Computed values

crystal, symmetry, system, method, density of states N(E) averaged over approximately EF ± 0.2 eV [states/eV per atom], E_strained − E_unstrained [meV/atom], "average in-plane normal stress (+ tensile, − compressive) [GPa]"
intermetallic Cu₃Al₂, C2/m, "+1.5% biaxial strain in the (001) plane, other dimensions held", RPBE, 0.219, 5.171, 3.902